[r2SCAN+rVV10] Si0.5Ge0.5(100)-(2×1), with one H on each dimer atom, etch step (*Ge)2(*SiH)GeH + H2O(g) → (*Ge)2GeH(OH) + *SiH2 (H2O breaking the Ge-Si dimer bond), 1.22 nm² cell (remark: one random arrangement of the alloy): germanium-oxygen distance in the transition-state geometry, for the bond that forms = 2.17 angstrom, silicon-hydrogen distance in the transition-state geometry, for the bond that forms = 2.30 angstrom, oxygen-hydrogen distance in the transition-state geometry, for the bond that breaks = 1.00 angstrom, germanium-silicon distance in the transition-state geometry, for the bond that breaks = 3.25 angstrom, ν_imag of the transition state (lower bound) = 182 1/cm